Calculated properties

We ran r2SCAN on the (010) surface of LiPtZn3 (space group Cmcm) and found that its work function is 3.9 eV.
We ran r2SCAN on the tetragonal Zn2Pd5Mn (116) surface (space group I4/mmm, no. 139) and found that its work function is 4.5 eV.